r2SCAN meta-GGA run on Sc3Mg (P63/mmc, no. 194) finished: unscreened intraband plasma energy = 2.66 eV, lowest principal unscreened plasma frequency = 2.30 eV, lowest bulk plasmon energy = 12.27 eV, total solar absorptance of an opaque surface = 44 %, T_vis of a 10 nm film = 29 %, hyperbolic bandwidth = 0.00 eV
r²SCAN+U+rVV10 run on Co2NpCl8 (C2/c, no. 15) finished: Co–Cl nearest-neighbor distance = 2.42 Å, Np–Cl nearest-neighbor distance = 2.63 Å
r²SCAN+rVV10 run on C16H9ClO4 (P-1, no. 2) finished: per-atom electron population of the occupied Cl(3p) states = 5.1, DOS-weighted average of E − E_VBM over occupied Cl 3p states = -3.02 eV
r2SCAN meta-GGA run on ZnO (R3m) finished: electron DOS mass mde = 0.19 m0, CB effective density of states at room temperature = 2.1e+18 per cm³, E_CB2 − E_CB1 = 2.20 eV, effective mass of holes = 1.9 m0, mh* (DOS) = 3.1 m0, effective density of states for holes at room temperature = 1.4e+20 per cm³ [measured: ZnO (wurtzite, P63mc): hole mass 0.59 m_e]